{"formula": "monoclinic MnNiS4", "sg": "C2/m, No. 12", "case": "2D slab, 2-layer-thick film", "xc": "DFT-HSE06", "largest local magnetic moment (spin contribution) [μB]": 3.304}
{"formula": "cubic Ra2FeTaO6", "sg": "Fm-3m, No. 225", "xc": "DFT-r2SCAN", "remark": "not the ground state", "largest local magnetic moment (spin contribution) [μB]": 4.097}
{"formula": "cubic VMnAl2", "sg": "F-43m, No. 216", "case": "(110) facet, d_slab = 4.1 Å", "xc": "DFT (LDA)", "remark": "doubtful", "largest local magnetic moment (spin contribution) [μB]": 3.307}
{"formula": "orthorhombic MgV2O5", "sg": "Cmcm, No. 63", "xc": "DFT-r2SCAN", "largest local magnetic moment (spin contribution) [μB]": 0.778}
{"formula": "cubic BaSrCrNbO6", "sg": "F-43m, No. 216", "xc": "rSCAN", "remark": "not the ground state", "largest local magnetic moment (spin contribution) [μB]": 2.760}
{"formula": "rutile VO2", "sg": "P42/mnm, No. 136", "case": "(101) facet, d_slab = 9.5 Å", "xc": "HSEsol", "largest local magnetic moment (spin contribution) [μB]": 1.256}
{"formula": "orthorhombic CdNiF4", "sg": "Cmmm, No. 65", "xc": "r2SCAN+rVV10", "largest local magnetic moment (spin contribution) [μB]": 1.766}
{"formula": "monoclinic CsH4AlO2F4", "sg": "C2/c, No. 15", "case": "neutral point defect v_H (site 2 of 2), 24-atom host supercell", "xc": "HSE06+SOC", "remark": "doubtful: differences from other cells or methods may come from unequal k-meshes, smearings or other settings", "largest local magnetic moment (spin contribution) [μB]": 0.761}
{"formula": "rhombohedral MgLa2FeSe6", "sg": "R-3, No. 148", "xc": "DFT-HSE06", "largest local magnetic moment (spin contribution) [μB]": 1.349}
{"formula": "monoclinic CaMoSiO5", "sg": "C2/c, No. 15", "xc": "r2SCAN+D3(BJ)-ATM", "largest local magnetic moment (spin contribution) [μB]": 1.208}
{"formula": "trigonal Rb2MgCrH6", "sg": "P-3m1, No. 164", "xc": "r2SCANh", "largest local magnetic moment (spin contribution) [μB]": 2.018}
{"formula": "tetragonal GdTe2", "sg": "P4/nmm, No. 129", "xc": "DFT-HSE06", "largest local magnetic moment (spin contribution) [μB]": 6.888}
{"formula": "InCdTiCl6", "sg": "P312", "case": "(11-20) surface, 6.6 Å film", "xc": "HSEsol", "largest local magnetic moment (spin contribution) [μB]": 0.828}
{"formula": "tetragonal TlCuMnSe2", "sg": "I-4m2, No. 119", "xc": "optB88-vdW", "remark": "not the ground state", "largest local magnetic moment (spin contribution) [μB]": 4.231}
{"formula": "monoclinic V2OF4", "sg": "C2/c, No. 15", "xc": "HISS", "largest local magnetic moment (spin contribution) [μB]": 1.589}
{"formula": "monoclinic KGdPdO3", "sg": "C2/m, No. 12", "case": "(100) facet, d_slab = 18.8 Å", "xc": "TASK", "largest local magnetic moment (spin contribution) [μB]": 6.749}